Calculated properties

1. Pd2Te (P6_3/mmc): r2SCAN+rVV10 DOS near EF (about ±0.2 eV) 0.593 states/eV per atom
2. Y2C electride (R-3m), +1.8% shear strain between [0001] and [11-20]: DFT (r2SCAN) DOS near EF (about ±0.2 eV) 0.759 states/eV per atom, average band velocity magnitude at EF 2.257 10⁵ m/s, strain energy 0.361 meV per atom, τ 0.268 GPa
3. InGaBi2 (C2/m): DFT (r2SCAN) DOS near EF (about ±0.2 eV) 0.330 states/eV per atom
4. Mn6SiGeC2 (I-42m): DFT (r2SCAN) DOS near EF (about ±0.2 eV) 0.419 states/eV per atom, spin polarization ratio near the Fermi energy -12.93 %, largest atomic spin magnetic moment 3.139 Bohr magnetons
5. AuRh7 (Fm-3m), ε = +2.4% along [110], all other strain components zero: r2SCAN+rVV10 DOS near EF (about ±0.2 eV) 1.627 states/eV per atom, strain energy 10.64 meV per atom, uniaxial tensile stress (negative in compression) 9.731 GPa
6. TaMnGa (I4mm): DFT (PBEsol) DOS near EF (about ±0.2 eV) 0.921 states/eV per atom, average band velocity magnitude at EF 2.027 10⁵ m/s, spin polarization ratio near the Fermi energy 9.59 %, Voigt–Reuss–Hill shear modulus 48.39 GPa, Young's modulus (Voigt–Reuss–Hill average) 132.5 GPa, C11 231.0 GPa
7. La2Al2Pb3Ge (P3m1), +0.8% [11-20] uniaxial strain: SG4 DOS near EF (about ±0.2 eV) 0.544 states/eV per atom
8. UFe4C4 (I4/m): DFT (PBEsol) DOS near EF (about ±0.2 eV) 0.979 states/eV per atom, spin polarization ratio near the Fermi energy 28.46 %, largest atomic spin magnetic moment 0.752 Bohr magnetons
9. Ti2CSb (P6_3/mmc): hybrid DFT (HSE06) DOS near EF (about ±0.2 eV) 0.526 states/eV per atom
10. Nb4VRu5 (P4/mmm): DFT (PBEsol) DOS near EF (about ±0.2 eV) 1.102 states/eV per atom
11. InGa4P2Bi3 (Imm2): revTPSS DOS near EF (about ±0.2 eV) 0.094 states/eV per atom
12. IrSn2 (Fm-3m), +0.75% biaxial strain in the (110) plane: DFT (r2SCAN) DOS near EF (about ±0.2 eV) 0.406 states/eV per atom, average band velocity magnitude at EF 7.944 10⁵ m/s, strain energy 0.753 meV per atom, mean in-plane normal stress in the tension-positive convention 0.959 GPa